Simulation summary

| formula | functional | remark | result |
|---|---|---|---|
| orthorhombic PbO(100) with a tetragonal CoPt(101) overlayer | r2SCAN+rVV10 | this method failed a lab check: work of separation | work of separation 1.03 J/m² |
| orthorhombic RbO(001) on top of cubic Ge(110), lattice match 3 | r2SCAN+rVV10 with HSE06 band edges | - | valence offset (film less substrate) -0.868 eV; conduction offset (film less substrate) 1.96 eV |
| F-43m BeTe(110) on Pbam PbZrO3(100), fit 3 | r2SCAN+rVV10 | - | work of separation 0.857 J/m²; shortest distance across 1.56 Å; interface dipole 1.15 eV |
| cubic InP(100) with a cubic SrF2(110) overlayer, lattice match 4 | r2SCAN+rVV10 | - | work of separation 0.649 J/m²; shortest distance across 2.29 Å; interface dipole -1.70 eV |
| C54 RuAl2(111) with an orthorhombic K2S3(110) overlayer | r2SCAN+rVV10 | - | work of separation 1.38 J/m²; shortest distance across 2.17 Å; interface dipole -0.585 eV |
| body-centered cubic Mo(100) with a hexagonal Nb3S4(10-10) overlayer | r2SCAN+rVV10 | - | work of separation 2.55 J/m²; shortest distance across 2.31 Å; contact potential 1.14 eV |
| tetragonal NiSi3P4(101) with a tetragonal Zr3GeO8(101) overlayer, lattice match 3 | r2SCAN+rVV10 | - | work of separation 2.04 J/m²; shortest distance across 1.62 Å; interface dipole -1.89 eV |
| 1L WSSe (S side down) contacted by TaS2 | r2SCAN+rVV10 with HSE06 band edges | this method failed a lab check: a barrier's change between two contacts, against spectra | electron barrier 1.79 eV; hole barrier 0.140 eV |